DFT results

* Cu2ZnSiTe3S [Cm]: r2SCAN (remark: signs depend on the cell's orientation) piezoelectric strain tensor component d11 -0.6 pC/N, piezoelectric strain tensor component d12 0.4 pC/N, piezoelectric strain tensor component d13 0.6 pC/N, piezoelectric strain tensor component d15 2.0 pC/N, piezoelectric strain tensor component d24 -1.2 pC/N, piezoelectric strain tensor component d26 1.0 pC/N
* ZnBeTe2 [P-4m2]: r2SCAN+rVV10 and r2SCAN (remark: signs depend on the cell's orientation) piezoelectric strain tensor component d15 2.9 pC/N, piezoelectric strain tensor component d31 1.1 pC/N
* KLaGeSe4 [P21]: r2SCAN+rVV10 and r2SCAN (remark: signs depend on the cell's orientation) piezoelectric strain tensor component d34 -3.2 pC/N, piezoelectric strain tensor component d36 3.0 pC/N
* TaN [I41md]: r2SCAN (remark: signs depend on the cell's orientation) piezoelectric strain tensor component d15 -0.2 pC/N, piezoelectric strain tensor component d31 1.0 pC/N, piezoelectric strain tensor component d33 -2.5 pC/N
* MgAl2TeSe3 [P1]: r2SCAN+rVV10 and r2SCAN (remark: signs depend on the cell's orientation) piezoelectric strain tensor component d21 -0.3 pC/N, piezoelectric strain tensor component d22 0.3 pC/N, piezoelectric strain tensor component d23 0.1 pC/N, piezoelectric strain tensor component d24 1.0 pC/N, piezoelectric strain tensor component d25 4.7 pC/N, piezoelectric strain tensor component d26 -0.6 pC/N
* NaI3O8 [P-4]: r2SCAN (remark: signs depend on the cell's orientation) piezoelectric strain tensor component d14 -69.4 pC/N, piezoelectric strain tensor component d15 -26.8 pC/N, piezoelectric strain tensor component d31 -18.6 pC/N, piezoelectric strain tensor component d36 -22.5 pC/N
* Ca4LaO(BO3)3 [Cm]: r2SCAN (remark: signs depend on the cell's orientation) piezoelectric strain tensor component d31 3.1 pC/N, piezoelectric strain tensor component d32 2.8 pC/N, piezoelectric strain tensor component d33 -3.4 pC/N, piezoelectric strain tensor component d35 0.8 pC/N
* HgCd2S3 [Cc]: r2SCAN+rVV10 and r2SCAN (remark: signs depend on the cell's orientation) piezoelectric strain tensor component d31 5.7 pC/N, piezoelectric strain tensor component d32 6.1 pC/N, piezoelectric strain tensor component d33 -11.7 pC/N, piezoelectric strain tensor component d35 -0.5 pC/N
* Sr2BiGaS5 [Cmc21]: r2SCAN+rVV10 and r2SCAN (remark: signs depend on the cell's orientation) piezoelectric strain tensor component d15 7.9 pC/N, piezoelectric strain tensor component d24 2.4 pC/N, piezoelectric strain tensor component d31 0.6 pC/N, piezoelectric strain tensor component d32 8.9 pC/N, piezoelectric strain tensor component d33 -7.9 pC/N
* Cd5Se4S [P3m1]: r2SCAN+rVV10 and r2SCAN (remark: signs depend on the cell's orientation) piezoelectric strain tensor component d15 13.2 pC/N, piezoelectric strain tensor component d22 -0.8 pC/N, piezoelectric strain tensor component d31 4.5 pC/N, piezoelectric strain tensor component d33 -8.7 pC/N
* ordered RuSb0.5As1.5 [Pm]: r2SCAN (remark: signs depend on the cell's orientation) piezoelectric strain tensor component d31 0.6 pC/N, piezoelectric strain tensor component d32 -0.5 pC/N, piezoelectric strain tensor component d33 -0.6 pC/N, piezoelectric strain tensor component d35 -0.1 pC/N
* Ho3CuSnS7 [P63]: r2SCAN (remark: signs depend on the cell's orientation) piezoelectric strain tensor component d14 2.8 pC/N, piezoelectric strain tensor component d15 5.8 pC/N, piezoelectric strain tensor component d31 4.8 pC/N, piezoelectric strain tensor component d33 -14.8 pC/N
* ordered CdTe0.2S0.8 [I-4m2]: r2SCAN+rVV10 and r2SCAN (remark: signs depend on the cell's orientation) piezoelectric strain tensor component d15 -11.4 pC/N, piezoelectric strain tensor component d31 -5.8 pC/N
* CaAl2SiN4 [Pmn21]: r2SCAN (remark: signs depend on the cell's orientation) piezoelectric strain tensor component d15 3.3 pC/N, piezoelectric strain tensor component d24 9.1 pC/N, piezoelectric strain tensor component d31 2.8 pC/N, piezoelectric strain tensor component d32 1.6 pC/N, piezoelectric strain tensor component d33 -4.3 pC/N
* BaAg2SnTeS3 [P1]: r2SCAN+rVV10 and r2SCAN (remark: signs depend on the cell's orientation) piezoelectric strain tensor component d31 7.5 pC/N, piezoelectric strain tensor component d32 -8.5 pC/N, piezoelectric strain tensor component d33 13.7 pC/N, piezoelectric strain tensor component d34 -4.7 pC/N, piezoelectric strain tensor component d35 23.7 pC/N, piezoelectric strain tensor component d36 38.3 pC/N
* ScInCrF6 [C2]: r2SCAN+U and HSE06 (remark: signs depend on the cell's orientation) piezoelectric strain tensor component d34 19.4 pC/N, piezoelectric strain tensor component d36 21.1 pC/N